* tetragonal Lu1 P2 Sc1 [P4/mmm, tetragonal], (110) facet, 10.9 Å thin film: AM05 (remark: doubtful) WF 4.00 eV
* orthorhombic Mn1 P2 Ru1 [Pmn2$_{1}$, orthorhombic], (100) facet, 4.4 Å thin film: PBEsol (remark: doubtful) WF 4.80 eV
* monoclinic ordered TiSi$_{0.5}$Ge$_{0.5}$ [C2/m, monoclinic], (010) facet, 3.7 Å thin film: r2SCAN WF 3.86 eV
* CoCu [P-6m2], (11-20) surface, 4.9 Å film: PBEsol WF 4.53 eV
* orthorhombic Hf1 N1 Ti1 [Pmn2$_{1}$, orthorhombic], (110) facet, 8.0 Å thin film: PBE WF 3.10 eV
* C40 CrSi$_{2}$ [P6$_{2}$22, hexagonal], (0001) facet, 8.5 Å thin film: PBE (remark: doubtful) WF 4.23 eV [experiment: CrSi2 (C40, P6222): work function 3.9 eV]
* rhombohedral S1 Ta1 Te1 [R3m, rhombohedral], 2D form, 2-layer-thick film: optB86b-vdW (remark: doubtful) WF 5.06 eV
* monoclinic ordered YCI$_{0.5}$Br$_{0.5}$ [Cm, monoclinic], 2D form, 2-layer-thick film: PBE+D3(BJ) (remark: doubtful) WF 4.33 eV